compound & case & theory & remark & ground-state S partial charge from intrinsic atomic orbitals [e] \\
\hline
Si4O5N2 on Si(001) & added S atom (bonded to 2 Si at 2.12 Å with an angle of 102°; 4.8 Å into the amorphous Si4O5N2 from the interface) at an N dangling bond (backed by two Si) with S in place of the N (charge 0; 4.8 Å into the amorphous Si4O5N2 from the interface) in a stack & HSE06 & one small model of the interface & -0.44 \\
SiO2 (amorphous) on MoS2 (monolayer) & S atom (bonded to 3 Mo at 2.39 Å; 1.5 Å into the monolayer MoS2 from the interface) in a stack & HSE06 on HSE06+D3(BJ) geometries & one small model of the interface & -0.21 \\